r2SCAN run on Cs3TlV2O8 (space group P-3m1) finished: field gradient Vzz (Tl) = 3.08 ×10²¹ V/m², field gradient's asymmetry (Tl) = 0.00, field gradient Vzz (V) = -1.04 ×10²¹ V/m², field gradient's asymmetry (V) = 0.00, quadrupole coupling size (V) = 1.31 MHz, highest NQR line (V) = 0.281 MHz
r2SCAN run on SrNbF6 (space group C2) finished: field gradient Vzz (Sr) = 5.40 ×10²¹ V/m², field gradient's asymmetry (Sr) = 0.31, quadrupole coupling size (Sr) = 39.8 MHz, highest NQR line (Sr) = 6.58 MHz, field gradient Vzz (Nb) = -10.9 ×10²¹ V/m², field gradient's asymmetry (Nb) = 0.22
r2SCAN run on InTaSe2 (space group P-6m2) finished: field gradient Vzz (In) = 12.4 ×10²¹ V/m², field gradient's asymmetry (In) = 0.00, quadrupole coupling size (In) = 231 MHz, highest NQR line (In) = 38.5 MHz, field gradient Vzz (Ta) = -10.8 ×10²¹ V/m², field gradient's asymmetry (Ta) = 0.00
r2SCAN run on YSeS (space group Immm) finished: field gradient Vzz (Y) = 2.44 ×10²¹ V/m², field gradient's asymmetry (Y) = 0.11, field gradient Vzz (Se) = 57.2 ×10²¹ V/m², field gradient's asymmetry (Se) = 0.06, field gradient Vzz (S) = -1.40 ×10²¹ V/m², field gradient's asymmetry (S) = 0.52